Simulation summary

With r2SCAN+rVV10, we obtain for defect chalcopyrite CoGa₂S₄ a density of 3.82 g/cm³, a signed distance to the hull of all other phases (positive above) of -17 meV atom⁻¹ and a cohesive energy of 4.08 eV per atom.

With r2SCAN, we obtain for the (201) surface of HfTa₃C₄ (space group Cmmm) a γ_surf of 1.79 J m-2.